Computed values

Compound; Space group; Method; N(E) within ~0.2 eV of EF [states/eV per atom]
ReWS₃Se; #156; WC; 0.406